Calculated properties

According to DFT-r2SCAN, Ag2AuCu5 [Amm2, #38] (pressure: 15 GPa) has a longest distance from Cu to its first shell of neighbours of 2.682 Å and a change in volume of -8.030 %.
At the DFT-r2SCAN level, Hf5Zr3Pt2Cu2 [Cm, #8] (pressure: 4.5 GPa) shows a longest distance from Cu to its first shell of neighbours of 3.229 Å and a change in volume of -3.006 %.
According to DFT-r2SCAN, Hf2Ti2PdCu [Cmmm] (-2.4% biaxial strain in the (001) plane) has a longest distance from Cu to its first shell of neighbours of 3.062 Å and a strain normal to the (001) plane of 2.822 %.
At the r2SCAN+D3(BJ) level, C12H12Br4CuN2 [P-1, #2] (pressure: 8 GPa) shows a longest distance from Cu to its first shell of neighbours of 2.427 Å and a change in volume of -21.32 %.